Task: estimate the mTASK result for the (100) surface of InGa4As4Sb (Imm2) (8.3 Å film).
Answer: ionization potential 4.8 eV

Q: What does HSE12s give for a two-dimensional structure of YInI6?
A: The ionization potential is 7.3 eV.